[B2GP-PLYP-D3(BJ)//ωB97X-D3(BJ)] reaction GaCl2(OSiH3)(g) + e⁻ → GaCl2(g) + SiH3O⁻(g) (remark: not checked against measurements): reaction threshold energy from thermochemistry at 0 K = 1.31 eV
[B2GP-PLYP-D3(BJ)//ωB97X-D3(BJ)] the gas-phase dissociative ionization e⁻ + ZnEt2 → ZnEt⁺ + C2H5 + 2 e⁻ (remark: not checked against measurements): reaction threshold energy from thermochemistry at 0 K = 9.66 eV
[r2SCAN-D4//ωB97X-D3(BJ)] electron-impact fragmentation of CuBr2 gas into the cation CuBr⁺ and the atomic anion Br⁻ (remark: not checked against measurements; the double hybrid and the other functionals disagree): reaction threshold energy from thermochemistry at 0 K = 8.86 eV
[PBE0-D3(BJ)//ωB97X-D3(BJ)] electron-attachment-induced NH2 loss from gas-phase HfF2(NH2) giving HfF2⁻ (remark: not checked against measurements): reaction threshold energy from thermochemistry at 0 K = 3.61 eV
[CCSD(T)//ωB97X-D3(BJ)] electron-attachment-induced NO loss from gas-phase CF3NO giving CF3⁻, parent molecule: trifluoronitrosomethane (remark: not checked against measurements): reaction threshold energy from thermochemistry at 0 K = -0.05 eV
[PBE0-D3(BJ)//ωB97X-D3(BJ)] the gas-phase dissociative electron attachment e⁻ + GePhCl3 → GeCl3⁻ + Ph (remark: not checked against measurements): reaction threshold energy from thermochemistry at 0 K = -0.13 eV
[r2SCAN-D4//ωB97X-D3(BJ)] dissociative electron ionisation of isolated Mo(OH)3 (products: Mo(OH)2, OH⁺, 2 e⁻) (remark: not checked against measurements): reaction threshold energy from thermochemistry at 0 K = 17.39 eV
[B2GP-PLYP-D3(BJ)//ωB97X-D3(BJ)] the gas-phase dissociative ionization e⁻ + GaBr3(SMe2) → GaBr2(SMe2)⁺ + Br + 2 e⁻ (remark: not checked against measurements): reaction threshold energy from thermochemistry at 0 K = 10.12 eV
[ωB97M-V//ωB97X-D3(BJ)] gas-phase EI fragmentation TiO(OH) + e⁻ → [Ti(OH)]⁺ + O + 2e⁻ (remark: not checked against measurements; unsure, as CCSD(T) disagrees): reaction threshold energy from thermochemistry at 0 K = 13.17 eV
[ωB97M-V//ωB97X-D3(BJ)] electron-attachment-induced fragmentation of vapor-phase SeOF3 into SeF3⁻ and neutral O (remark: not checked against measurements): reaction threshold energy from thermochemistry at 0 K = -0.60 eV
[B2GP-PLYP-D3(BJ)//ωB97X-D3(BJ)] gas-phase dissociative electron attachment e⁻ + Cu(acac)(PH3) → Cu(acac)⁻ + PH3, acac: acetylacetonato (remark: not checked against measurements): reaction threshold energy from thermochemistry at 0 K = 1.24 eV
[B2GP-PLYP-D3(BJ)//ωB97X-D3(BJ)] the gas-phase dissociative electron attachment e⁻ + MoO2Cl(NEt2) → MoOCl(NEt2)⁻ + O (remark: not checked against measurements): reaction threshold energy from thermochemistry at 0 K = 5.63 eV
[CCSD(T)//ωB97X-D3(BJ)] gas-phase dissociative ionization e⁻ + AsH2(iPr) → AsH(iPr)⁺ (rearranged) + H + 2 e⁻ (remark: not checked against measurements): reaction threshold energy from thermochemistry at 0 K = 10.93 eV
[B2GP-PLYP-D3(BJ)//ωB97X-D3(BJ)] dissociative ionization of gaseous HfH3(SH) to HfH3⁺ + SH + 2e⁻ by electron impact (remark: not checked against measurements): reaction threshold energy from thermochemistry at 0 K = 11.69 eV
[CCSD(T)//ωB97X-D3(BJ)] gas-phase dissociative electron attachment e⁻ + NEt2 → NEt⁻ + C2H5, parent molecule: diethylaminyl radical (remark: not checked against measurements; spin-contaminated): reaction threshold energy from thermochemistry at 0 K = 2.91 eV
[r2SCAN-D4//ωB97X-D3(BJ)] gas-phase dissociative ionization e⁻ + SbHMe → SbH⁺ + CH3 + 2 e⁻ (remark: not checked against measurements): reaction threshold energy from thermochemistry at 0 K = 10.89 eV
[ωB97M-V//ωB97X-D3(BJ)] gas-phase dissociative electron attachment e⁻ + AlH2Ph → AlHPh⁻ + H (remark: not checked against measurements): reaction threshold energy from thermochemistry at 0 K = 2.43 eV
[CCSD(T)//ωB97X-D3(BJ)] the gas-phase ion-pair formation e⁻ + RhH(CO) → Rh(CO)⁺ + H⁻ + e⁻ (remark: not checked against measurements; some of this molecule's thresholds have a large triples correction): reaction threshold energy from thermochemistry at 0 K = 10.02 eV
[CCSD(T)//ωB97X-D3(BJ)] reaction GeF2(OH)(g) + e⁻ → GeF2(g) + OH⁻(g) (remark: not checked against measurements): reaction threshold energy from thermochemistry at 0 K = 0.16 eV
[ωB97M-V//ωB97X-D3(BJ)] the gas-phase dissociative ionization e⁻ + ZrCl2(OtBu) → ZrCl(OtBu)⁺ + Cl + 2 e⁻ (remark: not checked against measurements): reaction threshold energy from thermochemistry at 0 K = 11.65 eV
[B2GP-PLYP-D3(BJ)//ωB97X-D3(BJ)] formation of the loosely bound complex Cu(CO)⁻ and a free Cl atom by DEA to CuCl(CO) in the gas phase (remark: not checked against measurements; a ground state's spin is unsure): reaction threshold energy from thermochemistry at 0 K = 4.44 eV
[ωB97M-V//ωB97X-D3(BJ)] gas-phase dissociative electron attachment e⁻ + GeMe2(tBu) → GeMe(tBu) + CH3⁻ (remark: not checked against measurements): reaction threshold energy from thermochemistry at 0 K = 2.04 eV
[PBE0-D3(BJ)//ωB97X-D3(BJ)] gas-phase ion-pair formation e⁻ + W(CO)(PH3) → W(PH3)⁻ (rearranged) + CO⁺ + e⁻ (remark: not checked against measurements): reaction threshold energy from thermochemistry at 0 K = 13.95 eV
[r2SCAN-D4//ωB97X-D3(BJ)] electron-attachment-induced C2H4 loss from gas-phase GeH2(C2H4) giving GeH2⁻ (remark: not checked against measurements): reaction threshold energy from thermochemistry at 0 K = -0.29 eV
[PBE0-D3(BJ)//ωB97X-D3(BJ)] gas-phase dissociative ionization e⁻ + ZrCpBr3 → ZrCpBr2⁺ + Br + 2 e⁻ (remark: not checked against measurements): reaction threshold energy from thermochemistry at 0 K = 10.84 eV
[B2GP-PLYP-D3(BJ)//ωB97X-D3(BJ)] the gas-phase dissociative ionization e⁻ + C6F14 → n-C4F9⁺ + C2F5 + 2 e⁻, parent molecule: perfluorohexane (remark: this method's mean absolute error is over its lab check's limit): reaction threshold energy from thermochemistry at 0 K = 12.54 eV
[ωB97M-V//ωB97X-D3(BJ)] gas-phase ion-pair formation e⁻ + ZrCl4(NHMe2) → ZrCl4⁻ + HNMe2⁺ + e⁻ (remark: not checked against measurements): reaction threshold energy from thermochemistry at 0 K = 7.61 eV
[r2SCAN-D4//ωB97X-D3(BJ)] gas-phase dissociative ionization e⁻ + InHEt → InEt + H⁺ + 2 e⁻ (remark: not checked against measurements): reaction threshold energy from thermochemistry at 0 K = 15.18 eV
[PBE0-D3(BJ)//ωB97X-D3(BJ)] the gas-phase dissociative electron attachment e⁻ + SnF(NH2)2 → Sn(NH2)2 + F⁻ (remark: not checked against measurements): reaction threshold energy from thermochemistry at 0 K = -0.07 eV
[B2GP-PLYP-D3(BJ)//ωB97X-D3(BJ)] gas-phase dissociative ionization e⁻ + SiCl3(OiPr) → SiCl2(OiPr)⁺ + Cl + 2 e⁻ (remark: not checked against measurements): reaction threshold energy from thermochemistry at 0 K = 11.75 eV
[ωB97M-V//ωB97X-D3(BJ)] dissociative electron ionisation of an isolated WF4(OH) molecule giving neutral WF3(OH), F⁺ and 2 outgoing electrons (remark: not checked against measurements): reaction threshold energy from thermochemistry at 0 K = 22.21 eV
[PBE0-D3(BJ)//ωB97X-D3(BJ)] the gas-phase dissociative ionization e⁻ + Ru(iPrCp)2 → Ru(iPrCp) + iPrCp⁺ (rearranged) + 2 e⁻ (remark: not checked against measurements): reaction threshold energy from thermochemistry at 0 K = 12.91 eV